Simulation summary

We ran rev-vdW-DF2 on dissociation of adsorbed SiH2I2 into SiHI2* and H* on Si-terminated WSi2(112) (tetragonal phase) bearing 6.4 CH per nm² (lateral cell area: 1.24 nm²) (remark: the surface itself rearranges; the layer rearranges into a higher form than its reference, and a lower one may exist; the saddle is mainly another motion than the bond's breaking) and found that its Si-H separation at the saddle point for the dissociating bond is 1.53 angstrom, its magnitude of the TS imaginary frequency with the slab atoms held fixed is 73 1/cm, its net atomic Bader charges summed over the adsorbate in the transition state is -0.29 e and its ZPE(TS) − ZPE(reactant state) is -0.09 eV.